Calculated properties

clean (001) face of TiSi2 in the C54 structure, surface Ti atom (bonded to 7 Si, and to O and C of the adsorbate; level with the adsorbate-free surface's top heavy atom; one of 2 alike) beside intact adsorbed W(CO)6, adsorption density 0.64 nm⁻² by RPBE ΔSCF on r2SCAN+rVV10 geometries (remark: its lab check passed, but had no case like this; the thin slab distorts; the surface is metastable, as it has a lower form; its calibration, in a metal, may not carry over; at best metastable, as a reacted form is lower) => Fermi-referenced Ti 2p3/2 XPS binding energy calibrated to a single measured peak 454.02 eV
TiN(111), with a full layer of F in the places of the next N, surface Ti atom (bonded to 3 N and 3 F; 1.3 Å below the surface's top heavy atom; one of 12 alike) by RPBE ΔSCF on r2SCAN+rVV10 geometries (remark: its lab check passed, but had no case like this; an idealized termination; its calibration, in a metal, may not carry over) => Fermi-referenced Ti 2p3/2 XPS binding energy calibrated to a single measured peak 454.57 eV